Computed values

1. TiHfS$_{2}$Se$_{2}$, atomically thin sheet, ε$_{biax}$ = -0.8% in plane: HSE03 electron affinity 5.32 eV